DFT results

ScZr5Ir6 (C2/m) by r²SCAN -> Sc 3d PDOS at E_F (states/eV/Sc atom) 0.27, Zr 4d PDOS at E_F (states/eV/Zr atom) 0.69, Ir 5d PDOS at E_F (states/eV/Ir atom) 0.41
Ti3MoRh2 (P4/mmm, #123) by r²SCAN -> Ti 3d PDOS at E_F (states/eV/Ti atom) 0.58, Mo 4d PDOS at E_F (states/eV/Mo atom) 0.78, Rh 4d PDOS at E_F (states/eV/Rh atom) 0.38
MnRhPdIn (I-4m2) by r²SCAN -> Mn 3d PDOS at E_F (states/eV/Mn atom) 0.085, Rh 4d PDOS at E_F (states/eV/Rh atom) 0.17, Pd 4d PDOS at E_F (states/eV/Pd atom) 0.074, In 5s PDOS at E_F (states/eV/In atom) 0.013, In 5p PDOS at E_F (states/eV/In atom) 0.21
Y3Pt3InSn2 (Amm2, #38) by r²SCAN -> Y 4d PDOS at E_F (states/eV/Y atom) 0.45, Pt 5d PDOS at E_F (states/eV/Pt atom) 0.13, In 5s PDOS at E_F (states/eV/In atom) 0.016, In 5p PDOS at E_F (states/eV/In atom) 0.28, Sn 5s PDOS at E_F (states/eV/Sn atom) 0.014, Sn 5p PDOS at E_F (states/eV/Sn atom) 0.29